We ran DFT-r2SCAN on orthorhombic Ti3O [Cmmm] (NM calculation) and found that its density is 4.96 g/cm³, its cohesive energy is 5.75 eV/atom and its states at Fermi level is 0.509 per eV per atom.

We ran r²SCAN+rVV10 on monoclinic V5Te8 [C2/m] and found that its density is 6.63 g/cm³, its energy above competing phases is 152 meV/atom, its cohesive energy is 3.86 eV/atom and its states at Fermi level is 0.42 per eV per atom.